Simulation summary

formula	system	theory	remark	displacement of Cr from the lattice site [Å]
InP	substitutional Cr impurity at the In site (Cr(In)), neutral, 3 unpaired electrons	r2SCAN meta-GGA	rough, as its electronic state depends on the k-points	0.06